r2SCAN on HSE06 geometries run on rock salt MgO, S substituting for O, charge +1, spin 1/2, about D2h symmetry, nucleus: O with 6 Mg at 2.11 to 2.18 Å, 2.92 Å from the atom with the most spin, mean of 2 alike (remark: in a test radical the isotropic part was over 25% off the all-electron value) finished: isotropic hyperfine parameter a for ¹⁷O = -23.4 MHz, anisotropic ¹⁷O hyperfine coupling constant b (A∥ = a + 2b) = -21.5 MHz
PBEsol on HSE06 geometries run on β-Ga2O3, Mo substituting for Ga, charge +2, spin 1/2, on the Ga site with 6 O at a mean 2.00 Å, about Cs symmetry, nucleus: O with 3 Ga at 1.91 to 2.11 Å and 1 Mo at 2.09 Å, 2.09 Å from the atom with the most spin, mean of 2 alike finished: isotropic hyperfine parameter a for ¹⁷O = -0.05 MHz, anisotropic ¹⁷O hyperfine coupling constant b (A∥ = a + 2b) = -3.41 MHz, eQV_zz/h at the ¹⁷O nucleus = -2.13 MHz, atomic spin population (Voronoi partitioning) = 0.032 electrons
DD-PBE0 on HSE06 geometries run on hafnon (HfSiO4), Sc substituting for Hf, charge 0, spin 1/2, about C1 symmetry, nucleus: O with 1 Si at 1.59 Å, 1 Hf at 2.16 Å and 1 Sc at 2.31 Å, 2.52 Å from the atom with the most spin (remark: a lower, rearranged state exists) finished: isotropic hyperfine parameter a for ¹⁷O = -6.41 MHz, anisotropic ¹⁷O hyperfine coupling constant b (A∥ = a + 2b) = -10.2 MHz, eQV_zz/h at the ¹⁷O nucleus = 3.41 MHz, atomic spin population (Voronoi partitioning) = 0.057 electrons
hybrid DFT (HSE06) run on tetragonal SrTiO3, Cr substituting for Ti, charge 0, spin 1, about C1 symmetry, nucleus: O with 1 Cr at 1.81 Å, 1 Ti at 2.12 Å and 2 Sr at 2.63 to 2.67 Å, 1.81 Å from the atom with the most spin (remark: some of the distortion may be the host's own) finished: isotropic hyperfine parameter a for ¹⁷O = 2.62 MHz, anisotropic ¹⁷O hyperfine coupling constant b (A∥ = a + 2b) = -6.81 MHz, atomic spin population (Voronoi partitioning) = -0.009 electrons, integrated s spin density inside the atomic PAW sphere = -0.001 electrons, PAW-sphere p spin population of the atom = -0.020 electrons
r2SCAN on HSE06 geometries run on α-Al2O3 (R-3c), Ge on Al's site next to Si on Al's site, charge +1, spin 1/2, about C1 symmetry, nucleus: O with 3 Al at 1.85 to 1.98 Å and 1 Ge at 1.95 Å, 1.95 Å from the atom with the most spin (remark: this charge is never the stable one; in a test radical the isotropic part was over 25% off the all-electron value) finished: isotropic hyperfine parameter a for ¹⁷O = -152 MHz, anisotropic ¹⁷O hyperfine coupling constant b (A∥ = a + 2b) = -21.2 MHz
DD-PBE0 on HSE06 geometries run on alpha-quartz SiO2, Ag substituting for Si, charge +1, spin 1, about C1 symmetry, nucleus: O with 1 Si at 1.63 Å and 1 Ag at 1.89 Å, 2.88 Å from the atom with the most spin (remark: a lower, rearranged state exists; may be spin-contaminated) finished: isotropic hyperfine parameter a for ¹⁷O = 11.1 MHz, anisotropic ¹⁷O hyperfine coupling constant b (A∥ = a + 2b) = 34.8 MHz, eQV_zz/h at the ¹⁷O nucleus = -10.3 MHz, atomic spin population (Voronoi partitioning) = -0.411 electrons
hybrid DFT (HSE06) run on HfO2 (Pca21), Sr on Hf's site next to Sr on Hf's site, charge 0, spin 1, about C1 symmetry, nucleus: O with 3 Hf at 2.12 to 2.22 Å and 1 O at 2.23 Å, 5.15 Å from the atom with the most spin (remark: the electron may be partly the host's own) finished: isotropic hyperfine parameter a for ¹⁷O = -30.3 MHz, anisotropic ¹⁷O hyperfine coupling constant b (A∥ = a + 2b) = -36.9 MHz, eQV_zz/h at the ¹⁷O nucleus = -6.11 MHz, nuclear quadrupole coupling asymmetry η = 0.13, atomic spin population (Voronoi partitioning) = 0.453 electrons, integrated s spin density inside the atomic PAW sphere = 0.011 electrons
r2SCAN on HSE06 geometries run on hexagonal La2O3 (P-3m1), complex of N substituting for O and Sr substituting for La, charge +3, spin 1/2, on the O site with 4 La at a mean 2.39 Å, about C1 symmetry, nucleus: O with 3 La at 2.36 to 2.40 Å and 1 Sr at 2.42 Å, 3.18 Å from the atom with the most spin (remark: in a test radical the isotropic part was over 25% off the all-electron value) finished: isotropic hyperfine parameter a for ¹⁷O = -1.58 MHz, anisotropic ¹⁷O hyperfine coupling constant b (A∥ = a + 2b) = -1.18 MHz
DD-PBE0 on HSE06 geometries run on B4 ZnO, complex of Ag substituting for Zn and N substituting for O, charge 0, spin 1, about C1 symmetry, nucleus: O with 3 Zn at 1.93 to 1.94 Å and 1 Ag at 2.25 Å, 3.44 Å from the atom with the most spin (remark: the ground state is unsure) finished: isotropic hyperfine parameter a for ¹⁷O = -6.31 MHz, anisotropic ¹⁷O hyperfine coupling constant b (A∥ = a + 2b) = -4.34 MHz, eQV_zz/h at the ¹⁷O nucleus = 1.08 MHz, atomic spin population (Voronoi partitioning) = 0.054 electrons
r2SCAN on HSE06 geometries run on monoclinic ZrO2, complex of Sc substituting for Zr and Ta substituting for Zr, charge +1, spin 1/2, about C1 symmetry, nucleus: O with 1 Sc at 2.06 Å and 2 Zr at 2.07 to 2.12 Å, 2.84 Å from the atom with the most spin (remark: in a test radical the isotropic part was over 25% off the all-electron value) finished: isotropic hyperfine parameter a for ¹⁷O = -10.2 MHz, anisotropic ¹⁷O hyperfine coupling constant b (A∥ = a + 2b) = -10.2 MHz
PBEsol on HSE06 geometries run on α-quartz GeO2, complex of N substituting for O and N substituting for O, charge +1, spin 1/2, about C1 symmetry, nucleus: O with 2 Ge at 1.72 to 1.75 Å, 3.66 Å from the atom with the most spin finished: isotropic hyperfine parameter a for ¹⁷O = -4.70 MHz, anisotropic ¹⁷O hyperfine coupling constant b (A∥ = a + 2b) = -2.15 MHz, eQV_zz/h at the ¹⁷O nucleus = -7.50 MHz, atomic spin population (Voronoi partitioning) = 0.013 electrons
r2SCAN on HSE06 geometries run on rutile TiO2 (P4_2/mnm), Rh substituting for Ti, charge 0, spin 1/2, about C2h symmetry, nucleus: O with 3 Ti at 1.94 to 1.98 Å, 4.08 Å from the atom with the most spin, mean of 4 alike, the higher in isotropic coupling's size of 2 such (remark: in a test radical the isotropic part was over 25% off the all-electron value) finished: isotropic hyperfine parameter a for ¹⁷O = -1.00 MHz, anisotropic ¹⁷O hyperfine coupling constant b (A∥ = a + 2b) = -0.92 MHz
PBEsol on HSE06 geometries run on HfZrO4 (Pc), complex of Ta substituting for Hf and a vacant O site, polar orthorhombic phase, Hf and Zr in alternate (001) planes, charge -2, spin 1/2, on the O site with 1 Hf and 2 Zr at a mean 2.11 Å, about C1 symmetry, nucleus: O with 2 Zr at 2.03 to 2.16 Å and 1 Hf at 2.09 Å, 3.61 Å from the atom with the most spin finished: isotropic hyperfine parameter a for ¹⁷O = -6.08 MHz, anisotropic ¹⁷O hyperfine coupling constant b (A∥ = a + 2b) = -2.33 MHz, atomic spin population (Voronoi partitioning) = 0.027 electrons
r2SCAN on HSE06 geometries run on cubic Y2O3, complex of H at an interstitial site and an O interstitial, charge 0, spin 1/2, about C1 symmetry, nucleus: O with 1 O at 2.23 Å and 4 Y at 2.25 to 2.47 Å, part of the defect and with the most spin (remark: this charge is never the stable one; in a test radical the isotropic part was over 25% off the all-electron value) finished: isotropic hyperfine parameter a for ¹⁷O = -83.6 MHz, anisotropic ¹⁷O hyperfine coupling constant b (A∥ = a + 2b) = -90.0 MHz